DFT results

Calculations on monoclinic Ga2 In2 S3 Te3 [Cm, no. 8] with r²SCAN (remark: doubtful: it includes the strain energy of another functional's geometry) yield an enthalpy of mixing ΔH_mix from the Cmc21 end members InGaS3 and InGaTe3 of 66.49 meV/atom.